Computed values

[r2SCAN+rVV10] Ti2PdBi (P-3m1): main component Vzz of the EFG tensor at Pd = 6.09 ×10²¹ V/m², (Vxx − Vyy)/Vzz at the Pd site = 0.00, Pd quadrupolar coupling constant CQ (absolute value) = 97.2 MHz, highest pure quadrupole resonance frequency of palladium = 29.1 MHz, main component Vzz of the EFG tensor at Bi = -14.3 ×10²¹ V/m², (Vxx − Vyy)/Vzz at the Bi site = 0.00
[r2SCAN+rVV10] monoclinic Sn₄AsSe₇ (Cm, monoclinic): theoretical electronic band gap = 0.00 eV